compound	space group	case	functional	remark	result
Ba2 La1 O6 Ta1(0 0 1) surface	#14	O-terminated, with 2 Ba beneath, from the bulk band edges	HSE06 hybrid DFT	-	ionization potential 4.69 eV
Al2 Mg1 Se4	#166	missing Se atom (v_Se), Wyckoff 6c, x = 0, y = 0, z = 0.3, in the chemical potential limit that most favors the defect	r²SCAN+rVV10 with HSE06 band edges	further charges may be stable	formation energy (charge +2, Fermi level at VBM) -0.38 eV; formation energy (charge +1, Fermi level at VBM) 0.29 eV; formation energy (charge 0, Fermi level at VBM) 1.14 eV
wurtzite BeO	-	migration of the Ga interstitial, +1 charge state	HSE06 hybrid DFT	-	migration barrier in the (0 0 1) plane 1.53 eV
Co1 O8 Tc2	#164	-	r²SCAN+U+rVV10	-	cell volume per atom 15.0 Å^3/atom
Ag1 Ba2 Si3	#70	In substitutional on Si (In_Si), Wyckoff site 32h, x = 0.11, y = 0.3, z = 0.88	r²SCAN with HSE06 band edges	-	unpaired-spin count for q = 0 1; unpaired-spin count for q = -1 0.00
Ga2GeSe	I-42d	Pr on Ga's site	HSE06 hybrid DFT	4f levels left out	(2+/1+) level relative to the valence band maximum 0.36 eV; (2+/1+) level's depth below the conduction band minimum 0.84 eV; (1+/0) level relative to the valence band maximum 0.37 eV; (1+/0) level's depth below the conduction band minimum 0.83 eV
Li4 O4 Pb1(1 1 2) surface	#63	Li-terminated, with 2 O beneath, from the bulk band edges	r2SCAN meta-GGA	-	ionization potential 6.18 eV
Cl6 Dy1 Na3	#14	O substitutional on Cl (O_Cl), 4e (0.25, 0.69, 0.42)	HSE06 hybrid DFT	4f levels left out	(2+/1+) level relative to the valence band maximum 0.44 eV; (2+/1+) level's depth below the conduction band minimum 6.32 eV; (1+/0) level relative to the valence band maximum 1.78 eV; (1+/0) level's depth below the conduction band minimum 4.98 eV; (0/1-) level relative to the valence band maximum 1.97 eV; (0/1-) level's depth below the conduction band minimum 4.80 eV